First-principles data

[DFT-PBE] Si5GeN8 (space group Pm), neutral silicon vacancy (site 1 of 5), 28-atom cell (remark: doubtful: the moment doesn't fit the electron count, so bands are partly filled on this k-mesh): net spin moment of the cell = 3.852 μB, largest spin moment on one atom = 0.670 μB